{"formula": "non-crystalline HfO₂ with an areal fluorine density of 6.7 atoms nm⁻²", "case": "HfCl4 adsorbed on a full inhibitor layer of aniline (bound by aniline → aniline*; 3.3 per nm²), less one molecule per cell,, 1.19 nm² of surface per supercell", "xc": "transition-state theory on optB88-vdW//r²SCAN+rVV10", "remark": "not checked against measurements; it binds more strongly between the inhibitors; one patch of a glass that a learned potential made; the slab has a lower form; with estimated vibrations", "Arrhenius activation energy Ea,des for desorption of the intact molecule, T = 250 °C [eV]": 1.20, "lg(k_des/s⁻¹), molecular desorption, T = 150 °C": 3.7, "lg(k_des/s⁻¹), molecular desorption, T = 250 °C": 6.4, "lg(k_des/s⁻¹), molecular desorption, T = 350 °C": 8.2}